Calculated properties

| Crystal | Case | Functional | Remark | Result |
|---|---|---|---|---|
| asymmetric 61.9° grain boundary (1 -5 5)/(-7 -1 1) (Σ17) in CsCl-type RhAl | - | PBEsol + Landauer transport | the same calculation in r2SCAN missed its lab check on pure metals' clean boundaries; a form of nearly equal energy has another resistance | resistance-area product 5.82 fΩ m²; average reflection probability R for electrons incident from the (1 $\bar{5}$ 5) grain 70.8 %; average reflection probability R for electrons incident from the ($\bar{7}$ $\bar{1}$ 1) grain 73.8 %; Landauer–Büttiker conductance per unit area 0.1241 ×10¹⁵ S/m² |
| the fcc Ir(111) / about 10 Å of melt-quenched TiN / fcc Ir(111) junction | the lowest in energy of 3 small samples, listed from the bottom up, close-packed rows parallel, the two leads aligned | PBEsol + Landauer transport | the same calculation in r2SCAN missed its lab check on sharp joins of pure metals; a learned potential made the glass; the film is partly ordered | resistance-area product 4.50 fΩ m²; average reflection probability R 89.7 %; Landauer–Büttiker conductance per unit area 0.1993 ×10¹⁵ S/m² |